Relaxed structures from a DFT study of Ru(EtCp)2 adsorbed on bare bixbyite Y2O3(111)

They can include metastable forms and reference structures, such as a clean host or a free molecule. Learned potentials proposed many of the starting structures, and made any amorphous part.

The free adsorbate (C14H18Ru), relaxed in r2SCAN+rVV10:
33
C14H18Ru
Ru 1.04 0.531 -0.156
C 0.681 1.426 1.797
C 0.193 0.079 1.809
C -1.203 -0.371 2.105
C -2.265 0.687 1.83
C 1.316 -0.776 1.563
C 2.482 0.035 1.403
C 2.088 1.399 1.547
H 0.088 2.314 1.949
H -1.414 -1.271 1.521
H -1.261 -0.674 3.158
H -2.147 1.547 2.491
H -3.266 0.284 1.988
H -2.192 1.045 0.801
H 1.283 -1.854 1.515
H 3.482 -0.321 1.208
H 2.736 2.258 1.48
C 1.094 -0.521 -2.063
C -0.253 -0.109 -1.8
C -1.461 -0.988 -1.705
C -1.149 -2.427 -1.317
C -0.246 1.321 -1.724
C 1.087 1.785 -1.94
C 1.917 0.643 -2.149
H 1.432 -1.539 -2.177
H -2.158 -0.55 -0.984
H -1.981 -0.979 -2.671
H -0.582 -2.46 -0.385
H -0.554 -2.924 -2.085
H -2.065 -3.003 -1.185
H -1.111 1.942 -1.542
H 1.409 2.815 -1.944
H 2.979 0.656 -2.339
